- ordered Sc₀.₂₅Ga₀.₂₅Al₀.₅N (space group Cmmm), under uniaxial strain of -0.75% in the [100] direction: PET-OMAD-S (machine-learned potential) V/N 9 Å^3/atom
- Au2CdSiSe3Te (space group Cm): HSE06 V/N 27 Å^3/atom